Relaxed structures from a DFT study of SiH3CH3 adsorbed on Si-terminated tetragonal WSi2(112) precovered with 18.5 W per nm²

They can include metastable forms and reference structures, such as a clean host or a free molecule. Learned potentials proposed many of the starting structures, and made any amorphous part.

A slab (CH6Si61W47), relaxed in rev-vdW-DF2 with the first 48 atoms held:
115
Lattice="12.8777 0 0 -3.2607 9.6582 0 0 0 27.5" pbc="T T F"
Si 3.079 3.092 6
Si 9.518 3.092 6
Si -0.154 6.311 6
Si 6.285 6.311 6
Si 3.051 9.531 6
Si 9.49 9.531 6
Si 5.51 2.3 6.67
Si 11.949 2.3 6.67
Si 2.276 5.519 6.67
Si 8.715 5.519 6.67
Si -0.957 8.739 6.67
Si 5.482 8.739 6.67
W 1.479 1.485 7.322
W 7.918 1.485 7.322
W 4.685 4.705 7.322
W 11.124 4.705 7.322
W 1.451 7.924 7.322
W 7.89 7.924 7.322
Si 3.887 0.671 7.973
Si 10.326 0.671 7.973
Si 0.654 3.89 7.973
Si 7.093 3.89 7.973
Si 3.86 7.109 7.973
Si 10.299 7.109 7.973
Si 3.085 3.098 8.643
Si 9.524 3.098 8.643
Si -0.148 6.317 8.643
Si 6.29 6.317 8.643
Si 3.057 9.537 8.643
Si 9.496 9.537 8.643
W 5.493 2.283 9.294
W 11.932 2.283 9.294
W 2.26 5.503 9.294
W 8.699 5.503 9.294
W -0.973 8.722 9.294
W 5.465 8.722 9.294
Si 1.462 1.468 9.946
Si 7.901 1.468 9.946
Si 4.668 4.688 9.946
Si 11.107 4.688 9.946
Si 1.435 7.907 9.946
Si 7.874 7.907 9.946
Si 3.893 0.676 10.616
Si 10.332 0.676 10.616
Si 0.66 3.896 10.616
Si 7.099 3.896 10.616
Si 3.866 7.115 10.616
Si 10.304 7.115 10.616
W 3.072 3.082 11.295
W 9.506 3.081 11.272
W -0.157 6.31 11.3
W 6.269 6.308 11.284
W 3.052 9.518 11.302
W 9.478 9.529 11.303
Si 5.5 2.284 11.911
Si 8.709 5.522 11.872
Si -0.971 8.731 11.944
Si 11.911 2.274 11.961
Si 2.253 5.481 11.966
Si 5.444 8.699 11.957
Si 11.107 4.696 12.535
Si 1.464 1.492 12.605
Si 7.919 1.462 12.604
Si 4.68 4.69 12.604
Si 1.463 7.924 12.58
Si 7.877 7.915 12.576
W 3.919 0.672 13.216
W 7.12 3.93 13.174
W 10.3 7.144 13.23
W 10.312 0.676 13.271
W 0.654 3.898 13.27
W 3.847 7.084 13.28
Si -0.127 6.281 13.896
Si 9.439 9.545 13.926
Si 9.474 3.023 13.965
Si 3.07 3.096 13.96
Si 6.235 6.317 13.99
Si 3.073 9.49 14.003
Si 8.663 5.646 14.383
Si 5.77 2.326 14.523
Si 5.438 8.639 14.634
Si 11.83 2.302 14.744
Si -0.908 8.881 14.666
Si 2.188 5.42 14.773
W 11.002 4.73 15.068
W 1.38 1.575 15.2
W 4.84 4.632 15.241
W 7.844 7.91 15.217
W 1.449 8.009 15.188
W 7.965 1.313 15.356
W 3.899 1.412 15.951
W 7.754 3.861 15.965
W 10.442 0.608 16.137
W 0.435 3.978 16.222
W 3.796 6.878 16.212
W -0.885 6.828 16.294
W -2.829 8.992 16.43
W 9.265 6.212 16.726
W 10.265 3.072 16.83
W 2.951 3.885 16.816
W 2.907 9.559 16.81
W 6.628 6.173 16.877
W 5.83 2.589 17.073
W 5.349 8.649 17.22
W -0.199 9.07 17.237
W -0.335 1.672 17.334
W 1.513 6.218 17.278
H 8.021 5.935 18.115
H 5.221 8.477 19.102
Si 6.01 7.033 19.232
H 8.141 8.152 19.88
H 4.955 6.326 20.028
C 7.41 7.516 20.401
H 7.929 6.608 20.742
H 7.028 8.05 21.284

A slab (CH6Si61W47), relaxed in rev-vdW-DF2 with the first 48 atoms held:
115
Lattice="12.8777 0 0 -3.2607 9.6582 0 0 0 27.5" pbc="T T F"
Si 3.079 3.092 6
Si 9.518 3.092 6
Si -0.154 6.311 6
Si 6.285 6.311 6
Si 3.051 9.531 6
Si 9.49 9.531 6
Si 5.51 2.3 6.67
Si 11.949 2.3 6.67
Si 2.276 5.519 6.67
Si 8.715 5.519 6.67
Si -0.957 8.739 6.67
Si 5.482 8.739 6.67
W 1.479 1.485 7.322
W 7.918 1.485 7.322
W 4.685 4.705 7.322
W 11.124 4.705 7.322
W 1.451 7.924 7.322
W 7.89 7.924 7.322
Si 3.887 0.671 7.973
Si 10.326 0.671 7.973
Si 0.654 3.89 7.973
Si 7.093 3.89 7.973
Si 3.86 7.109 7.973
Si 10.299 7.109 7.973
Si 3.085 3.098 8.643
Si 9.524 3.098 8.643
Si -0.148 6.317 8.643
Si 6.29 6.317 8.643
Si 3.057 9.537 8.643
Si 9.496 9.537 8.643
W 5.493 2.283 9.294
W 11.932 2.283 9.294
W 2.26 5.503 9.294
W 8.699 5.503 9.294
W -0.973 8.722 9.294
W 5.465 8.722 9.294
Si 1.462 1.468 9.946
Si 7.901 1.468 9.946
Si 4.668 4.688 9.946
Si 11.107 4.688 9.946
Si 1.435 7.907 9.946
Si 7.874 7.907 9.946
Si 3.893 0.676 10.616
Si 10.332 0.676 10.616
Si 0.66 3.896 10.616
Si 7.099 3.896 10.616
Si 3.866 7.115 10.616
Si 10.304 7.115 10.616
W 3.071 3.081 11.298
W 9.507 3.081 11.273
W -0.155 6.309 11.307
W 6.266 6.309 11.28
W 3.054 9.518 11.301
W 9.477 9.53 11.309
Si 5.499 2.285 11.908
Si 8.707 5.523 11.865
Si -0.968 8.733 11.941
Si 5.447 8.701 11.946
Si 11.913 2.276 11.958
Si 2.252 5.482 11.963
Si 11.107 4.699 12.537
Si 1.462 1.491 12.61
Si 7.923 1.46 12.607
Si 4.677 4.688 12.597
Si 1.459 7.927 12.587
Si 7.872 7.912 12.582
W 3.928 0.669 13.215
W 7.109 3.936 13.165
W 10.305 7.154 13.224
W 10.313 0.679 13.27
W 0.654 3.897 13.267
W 3.847 7.08 13.27
Si -0.114 6.27 13.915
Si 9.429 9.536 13.942
Si 9.464 3.022 13.957
Si 3.06 3.094 13.954
Si 6.231 6.292 13.977
Si 3.089 9.502 13.989
Si 8.658 5.653 14.367
Si 5.785 2.305 14.516
Si 5.428 8.618 14.618
Si -0.936 8.879 14.62
Si 11.849 2.358 14.718
Si 2.188 5.428 14.778
W 10.966 4.752 15.081
W 1.382 1.575 15.211
W 4.823 4.6 15.245
W 7.826 7.864 15.233
W 1.452 8.065 15.187
W 7.981 1.3 15.371
W 3.89 1.505 15.978
W 7.874 3.881 15.992
W 10.505 0.629 16.079
W 0.421 4.026 16.234
W 3.771 6.895 16.224
W -0.94 6.872 16.265
W -2.824 8.961 16.441
W 6.534 6.086 16.743
W 9.228 6.179 16.756
W 2.901 9.546 16.796
W 10.328 3.068 16.872
W 2.91 3.954 16.864
W 5.892 2.609 17.054
W 5.446 8.582 17.076
W -0.283 1.691 17.324
W -0.248 9.117 17.303
W 1.486 6.328 17.365
H -0.15 9.36 19.093
H 1.659 6.348 19.172
Si 0.797 7.882 19.366
H -1.263 6.676 20.089
H 1.896 8.558 20.131
C -0.438 7.183 20.611
H -0.859 7.99 21.228
H 0.06 6.459 21.272

A slab (CH6Si61W47), relaxed in rev-vdW-DF2 with the first 48 atoms held:
115
Lattice="12.8777 0 0 -3.2607 9.6582 0 0 0 27.5" pbc="T T F"
Si 3.079 3.092 6
Si 9.518 3.092 6
Si -0.154 6.311 6
Si 6.285 6.311 6
Si 3.051 9.531 6
Si 9.49 9.531 6
Si 5.51 2.3 6.67
Si 11.949 2.3 6.67
Si 2.276 5.519 6.67
Si 8.715 5.519 6.67
Si -0.957 8.739 6.67
Si 5.482 8.739 6.67
W 1.479 1.485 7.322
W 7.918 1.485 7.322
W 4.685 4.705 7.322
W 11.124 4.705 7.322
W 1.451 7.924 7.322
W 7.89 7.924 7.322
Si 3.887 0.671 7.973
Si 10.326 0.671 7.973
Si 0.654 3.89 7.973
Si 7.093 3.89 7.973
Si 3.86 7.109 7.973
Si 10.299 7.109 7.973
Si 3.085 3.098 8.643
Si 9.524 3.098 8.643
Si -0.148 6.317 8.643
Si 6.29 6.317 8.643
Si 3.057 9.537 8.643
Si 9.496 9.537 8.643
W 5.493 2.283 9.294
W 11.932 2.283 9.294
W 2.26 5.503 9.294
W 8.699 5.503 9.294
W -0.973 8.722 9.294
W 5.465 8.722 9.294
Si 1.462 1.468 9.946
Si 7.901 1.468 9.946
Si 4.668 4.688 9.946
Si 11.107 4.688 9.946
Si 1.435 7.907 9.946
Si 7.874 7.907 9.946
Si 3.893 0.676 10.616
Si 10.332 0.676 10.616
Si 0.66 3.896 10.616
Si 7.099 3.896 10.616
Si 3.866 7.115 10.616
Si 10.304 7.115 10.616
W 3.069 3.079 11.302
W 9.508 3.082 11.27
W -0.15 6.307 11.301
W 6.265 6.31 11.282
W 3.054 9.519 11.303
W 9.476 9.531 11.309
Si 5.498 2.283 11.91
Si 8.705 5.527 11.861
Si -0.965 8.737 11.937
Si 11.914 2.272 11.958
Si 2.254 5.48 11.961
Si 5.447 8.7 11.951
Si 11.108 4.702 12.529
Si 1.457 1.48 12.627
Si 7.924 1.459 12.603
Si 4.676 4.687 12.593
Si 1.455 7.928 12.583
Si 7.875 7.917 12.584
W 3.925 0.664 13.214
W 7.112 3.936 13.164
W 10.31 7.163 13.214
W 10.313 0.676 13.272
W 0.65 3.896 13.272
W 3.845 7.08 13.276
Si 9.478 3.033 13.942
Si -0.121 6.276 13.9
Si 3.053 3.077 13.954
Si 6.233 6.299 13.979
Si 3.086 9.496 13.984
Si 9.427 9.528 13.978
Si 8.674 5.669 14.355
Si 5.788 2.311 14.521
Si 5.427 8.622 14.638
Si -0.931 8.857 14.62
Si 11.85 2.352 14.706
Si 2.194 5.407 14.775
W 10.982 4.757 15.068
W 1.382 1.547 15.25
W 4.821 4.601 15.229
W 7.831 7.867 15.239
W 1.488 8.007 15.198
W 7.983 1.327 15.353
W 3.907 1.53 15.988
W 7.856 3.903 15.958
W 10.496 0.619 16.083
W 0.402 3.991 16.221
W 3.787 6.885 16.229
W -0.94 6.88 16.265
W -2.838 9.027 16.529
W 6.509 6.114 16.753
W 9.193 6.152 16.758
W 2.919 9.625 16.755
W 10.299 3.084 16.851
W 2.917 3.949 16.854
W 5.866 2.695 17.072
W 5.383 8.635 17.108
W 1.485 6.256 17.287
W -0.269 9.087 17.277
W -0.386 1.715 17.424
H -0.246 8.912 19.047
Si 1.255 0.23 19.112
H -0.134 1.304 19.18
H 2.394 2.437 19.514
C 2.159 1.56 20.139
H -2.614 8.904 20.06
H 3.103 1.163 20.54
H 1.514 1.887 20.968

A slab (CH6Si61W47), relaxed in rev-vdW-DF2 with the first 48 atoms held:
115
Lattice="12.8777 0 0 -3.2607 9.6582 0 0 0 27.5" pbc="T T F"
Si 3.079 3.092 6
Si 9.518 3.092 6
Si -0.154 6.311 6
Si 6.285 6.311 6
Si 3.051 9.531 6
Si 9.49 9.531 6
Si 5.51 2.3 6.67
Si 11.949 2.3 6.67
Si 2.276 5.519 6.67
Si 8.715 5.519 6.67
Si -0.957 8.739 6.67
Si 5.482 8.739 6.67
W 1.479 1.485 7.322
W 7.918 1.485 7.322
W 4.685 4.705 7.322
W 11.124 4.705 7.322
W 1.451 7.924 7.322
W 7.89 7.924 7.322
Si 3.887 0.671 7.973
Si 10.326 0.671 7.973
Si 0.654 3.89 7.973
Si 7.093 3.89 7.973
Si 3.86 7.109 7.973
Si 10.299 7.109 7.973
Si 3.085 3.098 8.643
Si 9.524 3.098 8.643
Si -0.148 6.317 8.643
Si 6.29 6.317 8.643
Si 3.057 9.537 8.643
Si 9.496 9.537 8.643
W 5.493 2.283 9.294
W 11.932 2.283 9.294
W 2.26 5.503 9.294
W 8.699 5.503 9.294
W -0.973 8.722 9.294
W 5.465 8.722 9.294
Si 1.462 1.468 9.946
Si 7.901 1.468 9.946
Si 4.668 4.688 9.946
Si 11.107 4.688 9.946
Si 1.435 7.907 9.946
Si 7.874 7.907 9.946
Si 3.893 0.676 10.616
Si 10.332 0.676 10.616
Si 0.66 3.896 10.616
Si 7.099 3.896 10.616
Si 3.866 7.115 10.616
Si 10.304 7.115 10.616
W 3.071 3.082 11.297
W 9.507 3.081 11.273
W -0.156 6.308 11.306
W 6.267 6.308 11.28
W 3.054 9.518 11.303
W 9.476 9.531 11.31
Si 5.499 2.283 11.91
Si 8.708 5.521 11.867
Si -0.969 8.732 11.942
Si 5.446 8.701 11.942
Si 11.913 2.277 11.956
Si 2.253 5.484 11.963
Si 11.107 4.698 12.534
Si 1.463 1.493 12.609
Si 7.921 1.46 12.611
Si 4.679 4.687 12.595
Si 1.463 7.927 12.59
Si 7.873 7.91 12.58
W 3.926 0.672 13.212
W 7.113 3.936 13.162
W 10.301 7.154 13.225
W 10.311 0.678 13.262
W 0.654 3.896 13.268
W 3.849 7.077 13.272
Si -0.111 6.272 13.912
Si 9.427 9.535 13.943
Si 9.456 3.008 13.984
Si 3.062 3.095 13.958
Si 6.237 6.288 13.979
Si 3.087 9.504 14.019
Si 8.662 5.64 14.376
Si 5.801 2.302 14.521
Si 5.437 8.623 14.597
Si -0.946 8.879 14.619
Si 11.863 2.368 14.705
Si 2.187 5.442 14.778
W 10.976 4.754 15.077
W 1.383 1.578 15.215
W 4.832 4.596 15.237
W 7.83 7.859 15.237
W 1.432 8.081 15.183
W 7.982 1.271 15.406
W 3.893 1.471 15.96
W 7.839 3.87 16.002
W 10.539 0.64 16.062
W 0.435 4.035 16.236
W 3.796 6.899 16.211
W -0.94 6.867 16.264
W -2.829 8.942 16.442
W 2.925 3.951 16.848
W 6.556 6.069 16.751
W 9.241 6.168 16.761
W 10.33 3.075 16.858
W 2.902 9.448 16.866
W 5.89 2.573 17.048
W 5.532 8.56 17.049
W -0.268 1.702 17.322
W -0.249 9.134 17.292
W 1.528 6.372 17.359
H 6.502 0.053 19.077
H 1.876 6.518 19.134
H -0.018 9.478 19.053
Si 1.145 8.147 19.241
C 2.623 9.178 19.854
H 3.337 8.538 20.393
H 5.518 0.316 20.521
H 0.426 7.721 20.487

A slab (CH6Si61W47), relaxed in rev-vdW-DF2 with the first 48 atoms held:
115
Lattice="12.8777 0 0 -3.2607 9.6582 0 0 0 27.5" pbc="T T F"
Si 3.079 3.092 6
Si 9.518 3.092 6
Si -0.154 6.311 6
Si 6.285 6.311 6
Si 3.051 9.531 6
Si 9.49 9.531 6
Si 5.51 2.3 6.67
Si 11.949 2.3 6.67
Si 2.276 5.519 6.67
Si 8.715 5.519 6.67
Si -0.957 8.739 6.67
Si 5.482 8.739 6.67
W 1.479 1.485 7.322
W 7.918 1.485 7.322
W 4.685 4.705 7.322
W 11.124 4.705 7.322
W 1.451 7.924 7.322
W 7.89 7.924 7.322
Si 3.887 0.671 7.973
Si 10.326 0.671 7.973
Si 0.654 3.89 7.973
Si 7.093 3.89 7.973
Si 3.86 7.109 7.973
Si 10.299 7.109 7.973
Si 3.085 3.098 8.643
Si 9.524 3.098 8.643
Si -0.148 6.317 8.643
Si 6.29 6.317 8.643
Si 3.057 9.537 8.643
Si 9.496 9.537 8.643
W 5.493 2.283 9.294
W 11.932 2.283 9.294
W 2.26 5.503 9.294
W 8.699 5.503 9.294
W -0.973 8.722 9.294
W 5.465 8.722 9.294
Si 1.462 1.468 9.946
Si 7.901 1.468 9.946
Si 4.668 4.688 9.946
Si 11.107 4.688 9.946
Si 1.435 7.907 9.946
Si 7.874 7.907 9.946
Si 3.893 0.676 10.616
Si 10.332 0.676 10.616
Si 0.66 3.896 10.616
Si 7.099 3.896 10.616
Si 3.866 7.115 10.616
Si 10.304 7.115 10.616
W 3.072 3.079 11.288
W 9.505 3.078 11.282
W -0.154 6.308 11.291
W 6.272 6.306 11.281
W 3.049 9.521 11.308
W 9.476 9.53 11.292
Si 5.495 2.28 11.916
Si 8.709 5.517 11.89
Si -0.978 8.727 11.947
Si 11.909 2.266 11.966
Si 2.249 5.48 11.965
Si 5.446 8.703 11.957
Si 11.109 4.702 12.522
Si 1.459 1.489 12.601
Si 7.915 1.463 12.622
Si 4.674 4.699 12.577
Si 1.463 7.924 12.571
Si 7.88 7.915 12.589
W 3.915 0.669 13.218
W 7.126 3.918 13.194
W 10.307 7.136 13.225
W 10.306 0.675 13.287
W 0.653 3.901 13.269
W 3.85 7.094 13.272
Si -0.123 6.298 13.886
Si 9.438 9.55 13.918
Si 9.472 3.023 14.011
Si 3.065 3.084 13.972
Si 6.26 6.327 13.956
Si 3.06 9.504 14.014
Si 8.679 5.645 14.445
Si 5.706 2.33 14.536
Si 5.402 8.643 14.66
Si -0.913 8.846 14.675
Si 11.866 2.307 14.755
Si 2.163 5.431 14.767
W 11.058 4.726 15.046
W 1.391 1.558 15.192
W 4.801 4.673 15.17
W 7.823 7.93 15.209
W 1.454 7.979 15.172
W 7.925 1.359 15.383
W 3.89 1.233 15.936
W 7.482 3.886 15.982
W 10.423 0.621 16.093
W 0.454 3.97 16.227
W 3.772 6.874 16.231
W -0.905 6.796 16.309
W -2.859 8.946 16.397
W 2.975 3.802 16.746
W 6.528 6.187 16.721
W 9.271 5.952 16.81
W 2.884 9.508 16.838
W 10.024 3.26 16.87
W 5.652 2.569 17.101
W 5.373 8.591 17.148
W -0.408 1.599 17.307
W 1.466 6.204 17.275
W -0.187 8.973 17.291
H 9.681 4.576 18.128
H -0.505 1.785 19.192
Si 11.111 2.864 19.18
H -1.083 3.986 19.898
H 9.486 1.129 19.962
C 9.92 2.042 20.395
H 9.098 2.737 20.625
H 10.431 1.787 21.335
